Computed values

[transition-state theory on HSE06-D3(BJ)//r2SCAN+rVV10] H-passivated Si(100)-2×1 with each dimer atom bonded to one H, reaction SiH4 → SiH3* + H* (opening one of the surface's Si-Si bonds), A = 1.18 nm², P = 10 Pa (remark: r2SCAN+rVV10 missed its lab check on sticking probabilities): Arrhenius activation energy referenced to the adsorbed state at 250 °C = 2.26 eV, log10(k/s⁻¹) from the adsorbed state at 250 °C = -9.6, base-10 logarithm of the reverse rate coefficient in s⁻¹ at 250 °C = -9.3, base-10 logarithm of the reactive sticking coefficient, 250 °C = -21.7
[r2SCAN] Ga2O3 (space group R-3c), slip by 1/3[11-20] on (0001), between atomic planes 0.59 Å apart (remark: not checked against measurements): unstable stacking energy, atoms relaxed only perpendicular to the fault plane = 2627 mJ/m², u_max/u_slip on the γ-line, with relaxation only perpendicular to the slip plane = 0.56, maximum restoring stress, relaxation along the plane normal only = 27.71 GPa
[r2SCAN] corundum (Al2O3), palladium substituting for aluminum, most stable configuration of each charge state (remark: the supercell may bias an open shell's anisotropy; not checked against measurements): lowest eigenvalue of the elastic dipole tensor in charge state 0 (positive for lattice expansion) = 9.6 eV, intermediate eigenvalue of the elastic dipole tensor in charge state 0 (positive for lattice expansion) = 10.4 eV, largest eigenvalue of the defect force-dipole tensor at charge 0 (positive when the defect expands the lattice) = 16.7 eV
[optB88-vdW//rev-vdW-DF2] CH2CH + O → C2H2 + OH reaction with all species adsorbed on Ir(211) (remark: the same calculation in rev-vdW-DF2 missed its lab check): barrier height from the separately adsorbed reactants = 1.98 eV
[LAK on r2SCAN geometries] amorphous In-Ga-Zn-O (In:Ga:Zn = 3:1:1), In atom (neighbours O at 2.05, 2.12, 2.18 and 2.19 Å; H at 1.72 Å; nearest metal In at 3.02 Å; 1.72 Å from the defect) at an O vacancy holding one H (charge 0; as H on metal; the missing O was bonded to 3 In and 1 Ga; nearest metals Ga at 1.6 Å, In at 2.3 Å, In at 2.5 Å, In at 3.6 Å and Ga at 3.8 Å) (remark: not checked against measurements; a learned potential made the glass; it may ionize in a larger cell; the isotropic part lacks core polarization; this form is never the stable one in HSE06): ¹¹⁵In isotropic hyperfine coupling constant = -161 MHz, weakest principal hyperfine coupling to the indium-115 nucleus = -146 MHz, second-strongest principal hyperfine coupling to the indium-115 nucleus = -166 MHz, A_max(¹¹⁵In) (hyperfine principal value of largest magnitude) = -170 MHz
[transition-state theory on optB88-vdW//r2SCAN+rVV10] dried amorphous SiO2, with strained, exposed Si and 1.4 free OH per nm², reaction O-H* + B2H6 → O-B2H5* + H2, 1.45 nm² cell, gas at 10 Pa (remark: r2SCAN+rVV10 missed its lab check on sticking probabilities; one patch of a glass that a learned potential made; other bonds change too; the slab has a lower form; with estimated vibrations): log10 of the net rate per site in s⁻¹ at 150 °C, ignoring competing reactions = -6.9, log10 of the net rate per site in s⁻¹ at 250 °C, ignoring competing reactions = -5.4, log10 of the net rate per site in s⁻¹ at 350 °C, ignoring competing reactions = -4.3, log10 of the net rate per site in s⁻¹ at 450 °C, ignoring competing reactions = -3.5
[r2SCAN] hexagonal TaN (space group P-6m2, #187), WC-type phase, hydrostatically compressed to 4 GPa, then sheared along [1-100] on (0001), other stresses kept at their preload values, stress and strain measured from the preloaded state: true shear stress τ at γ = 1.4% = 3.65 GPa, true shear stress τ at γ = 3.5% = 9.06 GPa, true shear stress τ at γ = 7% = 17.6 GPa, true shear stress τ at γ = 10.5% = 24.9 GPa, true shear stress τ at γ = 14% = 29.7 GPa, true shear stress τ at γ = 16.1% = 30.4 GPa
[optB88-vdW//rev-vdW-DF2] SiH4* dissociation to SiH3* + H* over Cl-precovered (7.3 nm⁻²), Si-terminated C54-TiSi2(111), A = 1.36 nm² (remark: the same calculation in rev-vdW-DF2 missed its lab check on clean surfaces' barriers; the layer has a lower arrangement that the search missed; the surface itself rearranges; counts from the reactant's rearranged layer; the top may be too high, as its layer is in a higher form than the reactant's; may include a further rebuilding of the surface; the clean surface's value is doubtful; it binds differently on the clean surface): ΔETS relative to the clean surface (gas-phase reference for both) = 0.65 eV
[r2SCAN+rVV10] Be-doped rock-salt MgO (8 Be replacing Mg in 16 formula units), single SQS, zero stress, space group P1, pseudocubic axes with a ≤ b ≤ c (remark: not checked against measurements; the rock-salt cell is probably only metastable; includes local shifts around the defects): average Mg polar off-centering along a = 0.003 Å, mean polar off-centring of magnesium along the b axis = 0.048 Å, polar displacement parallel to c averaged over magnesium sites = 0.093 Å, ionic polarisation using formal charges = 72.6 μC/cm²
[ωB97M(2)//PBE0-D3(BJ)] gas-phase reaction [GaCl2(NEt2)]2 → 2 GaCl2(NEt2) (remark: not checked against measurements): ΔH_diss(298 K) = 247.9 kJ mol⁻¹
[HSE06 ΔSCF on r2SCAN geometries] a-Ga-Zn-O (cation ratio Ga:Zn = 1:1), Zn atom (neighbours O at 1.93, 2.00 and 2.01 Å; H at 1.69 and 2.09 Å; nearest metal Ga at 3.11 Å; 1.69 Å from the defect) at an O vacancy holding two H (charge 0; as two H on metals; the missing O was bonded to 2 Ga and 1 Zn; nearest metals Ga at 1.8 Å, Zn at 1.9 Å, Ga at 2.2 Å, Zn at 3.2 Å and Ga at 3.2 Å) (remark: not checked against measurements; a learned potential made the glass): ΔBE(Zn 2p) relative to the Zn mean in the defect-free film = -0.11 eV
[detailed balance with unit sticking on rev-vdW-DF2] CH3CH(CH3)CH3 adsorbate on RuAl(100), Al-terminated (remark: this method missed its lab check on binding energies): log10 of the desorption rate constant in s⁻¹ at 200 °C = 11.6, log10 of the desorption rate constant in s⁻¹ at 300 °C = 12.1, log10 of the desorption rate constant in s⁻¹ at 400 °C = 12.4
[ωB97X-D3(BJ)] vapor-phase conversion of Co(CO)2(NO) into CoH(OH)(CO)2(NO) via H2O oxidative addition (remark: spin-contaminated): Hirshfeld atomic charge on cobalt in reactant 1 = 0.10 e
[ωB97M-V//ωB97X-D3(BJ)] ScI + I⁺ dissociation channel of isolated ScI2⁺ (remark: not checked against measurements; includes a large, rough spin-orbit shift; unsure, as CCSD(T) disagrees; a ground state's spin is unsure): D(0 K) = 6.77 eV
[r2SCAN-D4/SMD//B3LYP-D4] H3PO4-assisted hydrolysis of the Si–N bond in the silicon nitride cluster model Si(NH2)2(OH)-N(SiH3)2 in aqueous solution, 1 M etchant, 3 more waters treated explicitly, associative channel (remark: this method missed its lab check; in ωB97M-V/SMD it lies below a neighboring minimum, so is no barrier from that side): G_rel of the 4th TS (H transfer, 25 °C, zero at separated reactants) = -62.0 kJ mol⁻¹, Gibbs energy of the seventh transition state relative to the separated reactants (H transfer, 25 °C) = -18.3 kJ/mol
[TASK on r2SCAN geometries] c-Si (Fd-3m) containing 1.5×10²¹ Te atoms per cm³ on lattice sites (3.12 at.%), periodic charge-neutral doping, pristine r2SCAN lattice constants, SOC not included (remark: not checked against measurements): shift of the valence band maximum on doping, referenced to the host atomic cores = -0.190 eV, retained spectral weight at the valence band maximum (VBM) = 96 %, proportion of the VBM wavefunction residing on Te = 5.7 %, ΔEC on doping (host-core aligned) = -0.399 eV, spectral weight retained by the conduction band edge = 68 %, projection of the CBM state onto Te = 14 %
[PBEsol + transition-state theory with r2SCAN vibrations] the Al vacancy on Al/Cu-terminated C2/m CuAl(20-1), ideal cut, cell with β = 125° (remark: the same calculation in r2SCAN missed its lab check on pure metals' adatoms; a lower form of the defect may exist; another, rearranged cut of this plane is lower; this ideal face wouldn't be stable in equilibrium): base-10 logarithm of the defect diffusion coefficient (cm²/s) parallel to [0-10] at 300 °C = -9.7, log10(δD_s / cm³ s⁻¹) at 100 °C along [0-10], stoichiometric crystal = -35.3, log10(δD_s / cm³ s⁻¹) at 300 °C along [0-10], stoichiometric crystal = -26.3, log10(δD_s / cm³ s⁻¹) at 400 °C along [0-10], stoichiometric crystal = -23.8
[r2SCAN+rVV10] α-PbO2-type TiO2 with 1 Be for Ti and 2 F for O in 16 formula units, lowest arrangement found, stress-free (remark: this method missed its lab check; the rutile cell is partly reconstructed; the rutile cell can't hold a distortion that may lower it; the α-PbO2-type cell is partly reconstructed; these methods wrongly put other TiO2 phases below rutile; the α-PbO2-type cell's phonons weren't tested): ΔE_tot w.r.t. the rutile-type phase = -10.8 meV per formula unit
[r2SCAN] SiO2 on Si0.75Ge0.25(110) strained to Si, Si dangling bond (backed by three Si, a centre of the Pb family) with added H near the interface, 1.0 Å into the Si0.75Ge0.25 from interface 1 (remark: one site in one model; this method missed its lab check): Si-H bond distance, charge state 0 = 1.494 Å, Si-H stretch harmonic vibrational frequency in the 0 charge state = 2153 cm⁻¹, anharmonic Si–H stretching frequency, charge state 0 = 2084 cm⁻¹, harmonic Si–²H stretching frequency, charge state 0 = 1549 cm⁻¹, anharmonically corrected Si-D stretch wavenumber for charge state 0 = 1513 cm⁻¹
[r2SCAN-D4//ωB97X-D3(BJ)] gaseous Cr(CO)6, name: hexacarbonylchromium (remark: the double hybrid and the other functionals disagree): AIE = 8.61 eV
[harmonic transition-state theory on r2SCAN+rVV10//rev-vdW-DF2] dissociation of adsorbed CH2NC(CH3)NC into adsorbed CHNC(CH3)NC and H on Ni(111) (remark: the same calculation in rev-vdW-DF2 missed its lab check on barriers): log10(k1/s⁻¹), forward step, T = 200 °C = 9.7, log10(k1/s⁻¹), forward step, T = 300 °C = 10.3, log10(k1/s⁻¹), forward step, T = 400 °C = 10.7, lg(k_rev/s⁻¹) at 300 °C, site-normalised, unit coverages = 7.5
[r2SCAN] InGaZnO4 quenched into the amorphous state at 270 K ps⁻¹, In atom (bonded to 6 O at 2.05 to 2.28 Å), pristine structure from quench run 4 (remark: such values missed their lab check, which had only other elements; a learned potential made the glass): ¹¹⁵In nuclear quadrupole coupling constant (C_Q) = -246 MHz, asymmetry ηQ of the quadrupole coupling tensor = 0.54
[r2SCAN+rVV10] amorphous-phase In2O3, reaction In-O + H2O → In-OH + H-O of one molecule with one In-O bond, at one representative 2.19 Å In–O bond, attacked In coordinated by 6 O, leaving O by 4 In at 98°, 106° and 108° to that bond (remark: a learned potential made the glass; other bonds change too; the molecule falls apart with no barrier; the attacked bond doesn't fully break; counted from a lower form of the glass): ZPE correction to the reaction energy (from the gas-phase molecule and pristine glass) = 0.11 eV
[rev-vdW-DF2] SiI2CH2CHCH2* → CH2CHCH2* + SiI2* reaction on nickel-terminated δ-Ni2Si(100) (axes b < a < c): carbon-silicon distance in the activated complex (bond being broken) = 2.38 Å, TS imaginary mode frequency with a frozen slab (absolute value) = 76 cm⁻¹, Bader charge on the adsorbate in the transition state (net) = -0.02 e, ZPE(TS) − ZPE(reactant state) = -0.04 eV
[ωB97M-V//ωB97X-D3(BJ)] reaction PF5(g) → PF4(g) + F(g) (remark: not checked against measurements): BDE(0 K) = 5.57 eV
[HSE06] Mg on Al's site in a stack of amorphous Al2O3 between Ru(0001) electrodes, 2.4 Å from the electrode's outer plane at interface 1, at a site bonded to 3 O + 2 Ru, 10.5×10¹³ per cm² (remark: one site in one model; run without spin; a hybrid's energy for a metal is a doubtful reference; not checked against measurements): formation energy at the electrode's Fermi level (against hcp Mg and fcc Al) = 0.91 eV
[HSE06] GaAl7N8 (space group Cm), In on Ga's site, an ordered alloy: single stable charge state of the dopant = 0.00 e
[rev-vdW-DF2 with spin-orbit coupling] pair of identically oriented InSe monolayers stacked as AbbA BccB, under -2% biaxial strain, stacking listed bottom to top, anions in uppercase (remark: not checked against measurements): calculated bandgap = 1.24 eV
[r2SCAN] amorphous In-Ga-Zn oxide (In:Ga:Zn = 4:2:3), O atom (bonded to 1 In, 1 Ga and 2 Zn at 1.84 to 2.49 Å), defect-free, quenched sample 1 (remark: such values missed their lab check; a learned potential made the glass; the sign means little, as η is near 1): C_Q (e²qQ/h) of ¹⁷O = 2.82 MHz, asymmetry ηQ of the quadrupole coupling tensor = 0.90
[PBEsol + Boltzmann transport with a constant mean free path] FeB-type TiSi, relaxed using the r2SCAN functional, b the shortest axis and a the longest (remark: the same calculation in r2SCAN missed its lab check): single-band carrier concentration at 295 K from the absolute value of the mean RH = 0.714 ×10²² cm⁻³, μH(295 K) per nm of mean free path = 2.93 cm2/V·s
[transition-state theory with Eckart tunneling on PBE0-D3(BJ)//ωB97X-D3(BJ)] formation of RuF4 and HF from RuF5 and a free H atom via gas-phase abstraction (remark: not checked against measurements; overstated, as the saddle lies below the reactants): log₁₀ of the second-order rate constant (cm³ molecule⁻¹ s⁻¹) in the infinite-pressure limit at 100 °C = -8.7, log₁₀ of the second-order rate constant (cm³ molecule⁻¹ s⁻¹) in the infinite-pressure limit at 200 °C = -8.7, log₁₀ of the second-order rate constant (cm³ molecule⁻¹ s⁻¹) in the infinite-pressure limit at 300 °C = -8.8, log₁₀ of the second-order rate constant (cm³ molecule⁻¹ s⁻¹) in the infinite-pressure limit at 400 °C = -8.9
[optB88-vdW//rev-vdW-DF2] cyclo[C(CH2CH3)CH2CH2CH2CH]* on Ru(10-11) (remark: the same calculation in rev-vdW-DF2 missed its lab check on binding energies): G_ads (harmonic), 10 Pa, 200 °C = -0.38 eV, G_ads (harmonic), 10 Pa, 300 °C = -0.09 eV, G_ads (harmonic), 10 Pa, 400 °C = 0.19 eV